DFT results

r2SCAN meta-GGA predicts that CaBi$_2$NpO$_8$ in Cmmm, no. 65 has an average Bader charge of Ca of 1.63 e, an average Bader charge of Bi of 2.27 e, an average Bader charge of Np of 2.82 e and an average Bader charge of O of -1.12 e.